Calculated properties

crystal; symmetry; system; method; result
lithium metaborate; P2₁/c, no. 14; -1.5% uniaxial strain along [001]; GGA-PBEsol; "lowest ω_opt(Γ) (< 0 if imaginary) 102.3 cm^-1; orientationally averaged electronic relative permittivity ε_r,∞ 2.680; direction-averaged n(0) 1.637"
niobium phosphide; I4₁md, no. 109; -1.5% biaxial strain in the (110) plane; GGA-PBE; lowest ω_opt(Γ) (< 0 if imaginary) 183.6 cm^-1